* SrNiGe2 [Cmcm], +1.2% biaxial strain in the (010) plane: r2SCAN meta-GGA longest Ge bond length in the first coordination shell 2.588 angstrom, perpendicular strain ε⊥ along the (010) normal -1.043 %